At the PBE level, HfGe3O8 (Immm, no. 71) (cell parameters taken from TiGe3O8) shows a mean nearest-neighbor separation of 1.897 Å and an average distance from the Hf site to its 6 nearest neighbors of 2.023 Å.
According to PBE, MoWCSi (Pmm2, no. 25) ((100) plane strained biaxially by +1%, remaining dimensions unchanged) has a mean nearest-neighbor separation of 2.301 Å, a shortest Mo–neighbor distance in the first coordination shell of 2.217 Å and a longest Mo bond length in the first coordination shell of 2.517 Å.
According to PBE, Ga4ZnCdO8 (F-43m, no. 216) (cell parameters taken from CdZnIn4O8) has a mean nearest-neighbor separation of 2.162 Å and an average distance from the Ga site to its 6 nearest neighbors of 2.154 Å.
At the PBEsol level, V2Hf3N5 (R-3m, no. 166) ((0001) plane strained biaxially by +3%, remaining dimensions unchanged) shows a mean nearest-neighbor separation of 2.196 Å, a shortest N–neighbor distance in the first coordination shell of 2.156 Å and a longest N bond length in the first coordination shell of 2.298 Å.
At the PBE level, Co6FeMn (P4/mmm, no. 123) shows a mean nearest-neighbor separation of 2.495 Å, a cell parameter a of 3.542 Å and an average distance from the Co site to its 12 nearest neighbors of 2.505 Å.
According to PBEsol, ZnMgO2 (P3m1, no. 156) ((0001) plane strained biaxially by +2%, remaining dimensions unchanged) has a mean nearest-neighbor separation of 2.002 Å, a shortest O–neighbor distance in the first coordination shell of 1.992 Å and a longest O bond length in the first coordination shell of 2.017 Å.
According to PBEsol, SnPb6Se7 (R-3, no. 148) (cell parameters taken from Pb6SnS7) has a mean nearest-neighbor separation of 2.912 Å and an average distance from the Se site to its 6 nearest neighbors of 2.940 Å.
According to r2SCAN, AlCuAg (C2/m, no. 12) ((001) plane strained biaxially by +3%, remaining dimensions unchanged) has a mean nearest-neighbor separation of 2.674 Å, a shortest Al–neighbor distance in the first coordination shell of 2.650 Å and a longest Al bond length in the first coordination shell of 3.031 Å.
According to PBEsol, Pb3GeSe4 (Pm-3m, no. 221) (cell parameters taken from Ba3GeSe4) has a mean nearest-neighbor separation of 3.194 Å and an average distance from the Pb site to its 6 nearest neighbors of 3.194 Å.
According to PBE, hafnium lead carbide (Hf2PbC) (P6_3/mmc, no. 194) (cell parameters taken from Hf2InC) has a mean nearest-neighbor separation of 2.495 Å and an average distance from the Pb site to its 12 nearest neighbors of 3.240 Å.
At the r2SCAN level, In3GaTe4 (I422) (+3% biaxial strain in the (110) plane, other dimensions held) shows a mean nearest-neighbor separation of 3.044 Å, a shortest Te–neighbor distance in the first coordination shell of 2.843 Å and a longest Te bond length in the first coordination shell of 2.853 Å.
At the PBEsol level, Ga2InPSb2 (P3m1, no. 156) (cell parameters taken from InGa2PAs2) shows a mean nearest-neighbor separation of 2.424 Å and an average distance from the Sb site to its 4 nearest neighbors of 2.566 Å.
At the r2SCAN level, Co6ZrGe3Si3 (P-6m2, no. 187) (+1.6% axial strain along [1-100] at fixed cross-section) shows a mean nearest-neighbor separation of 2.378 Å, a shortest Zr–neighbor distance in the first coordination shell of 2.574 Å and a longest Zr bond length in the first coordination shell of 3.119 Å.
At the PBEsol level, Hf2Ti5N7 (Immm) (-3.6% biaxial strain in the (001) plane, other dimensions held) shows a mean nearest-neighbor separation of 2.069 Å, a shortest Hf–neighbor distance in the first coordination shell of 2.079 Å and a longest Hf bond length in the first coordination shell of 2.213 Å.
According to PBE, GeHf5N8 (I-4, no. 82) ((001) plane strained biaxially by -2.25%, remaining dimensions unchanged) has a mean nearest-neighbor separation of 1.978 Å, a shortest Hf–neighbor distance in the first coordination shell of 2.023 Å and a longest Hf bond length in the first coordination shell of 2.121 Å.
At the r2SCAN level, ZnCd4MgTe6 (Cm, no. 8) ((001) plane strained biaxially by +1%, remaining dimensions unchanged) shows a mean nearest-neighbor separation of 2.786 Å, a shortest Zn–neighbor distance in the first coordination shell of 2.676 Å and a longest Zn bond length in the first coordination shell of 2.731 Å.
According to PBE, a sheet of Ge2SiP3 (+3% biaxial strain in its plane) has a mean nearest-neighbor separation of 2.356 Å, a thickness d from the bottommost to the topmost atom of 4.792 Å, a shortest Ge–neighbor distance in the first coordination shell of 2.385 Å and a longest Ge bond length in the first coordination shell of 2.502 Å.
At the PBE level, ZnSiPAs (R3m, no. 160) ((0001) plane strained biaxially by -3%, remaining dimensions unchanged) shows a mean nearest-neighbor separation of 2.317 Å, a shortest As–neighbor distance in the first coordination shell of 2.286 Å and a longest As bond length in the first coordination shell of 2.340 Å.
According to PBE+D3(BJ), NbW3Se8 (Pmm2) (+3.6% uniaxial strain along [100], other dimensions held) has a mean nearest-neighbor separation of 2.545 Å, a shortest Nb–neighbor distance in the first coordination shell of 2.585 Å and a longest Nb bond length in the first coordination shell of 2.585 Å.
At the LDA level, a 2D sheet of MoWVS6 shows a mean nearest-neighbor separation of 2.346 Å, a thickness d from the bottommost to the topmost atom of 3.108 Å, a cell parameter a of 3.122 Å, a unit-cell parameter b of 16.26 Å and an average distance from the V site to its 6 nearest neighbors of 2.323 Å.
At the LDA level, MnFe3 (C2/m) (+1.5% uniaxial strain along [100], other dimensions held) shows a mean nearest-neighbor separation of 2.394 Å, a shortest Fe–neighbor distance in the first coordination shell of 2.393 Å and a longest Fe bond length in the first coordination shell of 2.431 Å.
According to r²SCAN+rVV10, pyrite-type palladium diselenide ((010) plane strained biaxially by +3%, remaining dimensions unchanged) has a mean nearest-neighbor separation of 2.473 Å, a shortest Se–neighbor distance in the first coordination shell of 2.404 Å and a longest Se bond length in the first coordination shell of 2.690 Å.
At the r2SCAN level, Zr2SrBaO6 (P4/mmm, no. 123) ((001) plane strained biaxially by +3%, remaining dimensions unchanged) shows a mean nearest-neighbor separation of 2.291 Å, a shortest O–neighbor distance in the first coordination shell of 2.063 Å and a longest O bond length in the first coordination shell of 2.152 Å.
According to PBE, Zn2FePd (P4/mmm, no. 123) (cell parameters taken from PdPtZn2) has a mean nearest-neighbor separation of 2.655 Å and an average distance from the Fe site to its 14 nearest neighbors of 2.829 Å.